{"formula": "low-density a-InGaZnO4 model with ρ = 5.24 g·cm⁻³", "case": "Zn atom (bonded to 5 O at 2.01 to 2.18 Å), defect-free, melt-quenched sample 6", "xc": "HSE06 on r²SCAN geometries", "remark": "such values missed their lab check; a learned potential made the glass", "quadrupole coupling C_Q of ⁶⁷Zn [MHz]": 17.3}
{"formula": "bare TiN(100)", "case": "reaction RuCp2 → C10H9Ru* + H* (by C-H scission, with the H going to the surface's N; RuCp2 = bis(cyclopentadienyl)ruthenium) at a full inhibitor layer of ethanol (bound by EtOH → C2H5O* + ½ H2; 6.7 per nm²), less one molecule per cell,, 1.78 nm² cell, gas at 10 Pa", "xc": "transition-state theory on rev-vdW-DF2//r²SCAN+rVV10", "remark": "not checked against measurements; a lower path may exist; its electronic state is in doubt; the product can fall back, so it assumes a further step that takes 1 s; with estimated vibrations", "log10 of the net rate per site in s⁻¹, ignoring competing reactions (150 °C)": -33.5, "log10 of the net rate per site in s⁻¹, ignoring competing reactions (250 °C)": -29.5, "log10 of the net rate per site in s⁻¹, ignoring competing reactions (350 °C)": -26.7}
{"formula": "a Si vacancy near the interface of SiO2 on the polar faces of 4H-SiC", "case": "5.8 Å into the 4H-SiC from interface 1, the Si face, (0001), of 4H-SiC against SiO2, at a site bonded to 4 C, Fermi level at the VBM of 4H-SiC, against Si", "xc": "r²SCAN", "remark": "one site in one model; not checked against measurements", "formation energy (charge -1) [eV]": 8.45, "formation energy (charge -2) [eV]": 10.46, "formation energy (charge -3) [eV]": 12.98}
{"formula": "intermediate of the gas-phase ligand exchange Co(acac)2 + AlH3 → CoH(acac) + AlH2(acac)", "case": "quartet, with both the old and the new bonds; acac: acetylacetonate", "xc": "PW6B95-D3(BJ)//ωB97X-D3(BJ)", "remark": "not checked against measurements", "enthalpy at 298 K relative to the separated reactants [kJ/mol]": -136.0}
{"formula": "rearranged form of bare β-Si3N4(0001)", "case": "recoil ejection of N from the surface, kick 25° from the outward normal at a random open azimuth to the N atom, which has 2 N-Si bonds to the surface and is outermost, 1.50 nm² cell at 0 K", "xc": "r²SCAN molecular dynamics", "remark": "not checked against measurements", "threshold recoil energy [eV]": 9.72, "ratio of the threshold recoil energy to the frozen-atom removal energy": 1.30}
{"formula": "SiH2(NHtBu)2 adsorbed on bare Ir(111)", "case": "undissociated, 0.63 molecules/nm²", "xc": "r²SCAN+rVV10", "remark": "at best metastable, as a reacted form is lower in r2SCAN+rVV10", "shortest bond from adsorbate H to surface Ir [Å]": 2.17, "largest change in C-H bond length on adsorption [Å]": 0.024}
{"formula": "gas-phase reaction Ge(nBu)Cl3 → GeCl3 + nBu", "xc": "a collision-limit estimate on ωB97M(2)//PBE0-D3(BJ)", "remark": "not checked against measurements", "log10 of an upper bound on the high-pressure rate constant in s⁻¹ (200 °C)": -16.4, "log10 of an upper bound on the high-pressure rate constant in s⁻¹ (300 °C)": -10.0, "log10 of an upper bound on the high-pressure rate constant in s⁻¹ (400 °C)": -5.5}
{"formula": "rutile TiO2 with 1 Ca for Ti and 2 Ta for Ti in 8 formula units", "case": "lowest arrangement found, stress-free, space group Cm, the ideal rutile cell's axes a ≤ b", "xc": "LDA", "remark": "the same calculation in r2SCAN+rVV10 missed its lab check; the cell is polar, so this may be a frozen ferroelectric's response; undoped rutile TiO2 comes out much too soft", "soft-mode frequency along a [cm-1]": 59, "soft-mode frequency along b [cm-1]": 59, "soft-mode frequency along c [cm-1]": 104, "soft-mode share of the ionic permittivity along a": 0.24, "soft-mode share of the ionic permittivity along b": 0.24, "soft-mode share of the ionic permittivity along c": 0.32}